Simulation summary

When CH6BF4N3 (space group R3m) (at 2 GPa) is calculated with HSE06+D3, the lowest optical-branch frequency at the BZ center (negative for an imaginary mode) is 61.00 cm^-1.
We ran DFT-PBEsol on HfPdNiGa (space group F-43m) and found that its lowest optical-branch frequency at the BZ center (negative for an imaginary mode) is 95.31 cm^-1.